## KPbTa2O6 in Fm-3m
r²SCAN results
incompressibility: 209 GPa

## Fe3GaN in Cmcm
r²SCAN results
remark: doubtful
incompressibility: 141 GPa

## InAl3STe5 in Cm
r2SCAN+rVV10 results
incompressibility: 23 GPa

## Zr2Ta2C3 in C2/m
PET-OMat-S (machine-learned potential) results
incompressibility: 194 GPa

## Fe7SnAl4 in P-3m1
SevenNet-l3i5 (machine-learned potential) results
incompressibility: 156 GPa

## CuS in C2/c
PBEsol results
incompressibility: 56 GPa

## Zr6IrSb2 in P-62m
MACE-MPA-0 (machine-learned potential) results
incompressibility: 115 GPa

## Hf2TaW6 in C2/m
PET-OMat-S (machine-learned potential) results
incompressibility: 219 GPa

## SrCa4Mg in P4/mmm
MACE-MPA-0 (machine-learned potential) results
incompressibility: 19 GPa

## Nb7Ti in I4/mmm
PBEsol results
incompressibility: 172 GPa

## Y4Ni2ZnGa in R-3m
PET-OMat-S (machine-learned potential) results
incompressibility: 71 GPa

## Cd4MgSe5 in I-4
MACE-MPA-0 (machine-learned potential) results
incompressibility: 40 GPa

## Cd3AlGa2Bi3Te3 in Cc
PET-MAD-S 1.6 (machine-learned potential) results
incompressibility: 40 GPa

## Ca2ZnS3 in P-3m1
WC results
incompressibility: 75 GPa

## Hf2Cu2AlSiAs2 in P-4m2
PET-OMat-S (machine-learned potential) results
incompressibility: 120 GPa

## Sr2SeI2 in R-3m
BEEF-vdW results
incompressibility: 14 GPa